Calculated properties

| crystal | space group | theory | result |
|---|---|---|---|
| Y3NiRh2In3 | #189 | r2SCAN meta-GGA | Ni–In nearest-neighbor distance 2.66 angstrom; Rh–In nearest-neighbor distance 2.87 angstrom; Y–Rh nearest-neighbor distance 2.96 angstrom |
| CaAgScTe3 | C2/m | r2SCAN+rVV10 | Ag–Te nearest-neighbor distance 2.77 angstrom; Sc–Te nearest-neighbor distance 2.93 angstrom; Ca–Te nearest-neighbor distance 3.17 angstrom |
| CaAl2Ge2 | #164 | r2SCAN meta-GGA | Al–Ge nearest-neighbor distance 2.53 angstrom; Ca–Ge nearest-neighbor distance 3.05 angstrom |
| Pb4TeSe3 | #65 | r2SCAN+rVV10 | Pb–Se nearest-neighbor distance 3.05 angstrom; Pb–Te nearest-neighbor distance 3.18 angstrom |
| C5H9N3O2 | #14 | r2SCAN+rVV10 | C–H nearest-neighbor distance 1.09 angstrom; C–O nearest-neighbor distance 1.22 angstrom; C–N nearest-neighbor distance 1.38 angstrom |
| BaIr3Ga2 | #191 | r2SCAN meta-GGA | Ir–Ga nearest-neighbor distance 2.54 angstrom; Ba–Ga nearest-neighbor distance 3.31 angstrom |
| RbK3(NO3)4 | #155 | r2SCAN meta-GGA | N–O nearest-neighbor distance 1.25 angstrom; K–O nearest-neighbor distance 2.70 angstrom; Rb–O nearest-neighbor distance 2.88 angstrom |
| Ag3Au4Ga4 | #2 | r2SCAN meta-GGA | Au–Ga nearest-neighbor distance 2.56 angstrom; Ag–Au nearest-neighbor distance 2.93 angstrom; Ag–Ga nearest-neighbor distance 2.96 angstrom |
| Au2NiAl | #123 | r2SCAN meta-GGA | Au–Al nearest-neighbor distance 2.71 angstrom; Au–Ni nearest-neighbor distance 2.71 angstrom |
| AgCu2TaS4 | #121 | r2SCAN meta-GGA | Ta–S nearest-neighbor distance 2.30 angstrom; Cu–S nearest-neighbor distance 2.31 angstrom; Ag–S nearest-neighbor distance 2.53 angstrom |
| Mn3Pt | #139 | r2SCAN meta-GGA | nearest-neighbour spacing d(Mn–Mn) 2.73 angstrom; Mn–Pt nearest-neighbor distance 2.73 angstrom |
| K8Au2OSe | Cmmm | r2SCAN meta-GGA | K–O nearest-neighbor distance 2.55 angstrom; nearest-neighbour spacing d(Au–Au) 2.90 angstrom; K–Se nearest-neighbor distance 3.16 angstrom |
| palladium tetrafluoride | #13 | r2SCAN+rVV10 | Pd–F nearest-neighbor distance 1.85 angstrom |
| SrHgUBr6 | P-31c | r2SCAN+rVV10 | U–Br nearest-neighbor distance 2.79 angstrom; Sr–Br nearest-neighbor distance 3.05 angstrom; Hg–Br nearest-neighbor distance 3.48 angstrom |
| Ba2Sr2Bi2O | I4/mmm | r2SCAN+rVV10 | Sr–O nearest-neighbor distance 2.55 angstrom; Ba–O nearest-neighbor distance 3.01 angstrom; Sr–Bi nearest-neighbor distance 3.52 angstrom |
| RaCe2Mn2O7 | I4/mmm | r2SCAN+U | Mn–O nearest-neighbor distance 2.00 angstrom; Ce–O nearest-neighbor distance 2.24 angstrom; Ra–O nearest-neighbor distance 2.81 angstrom |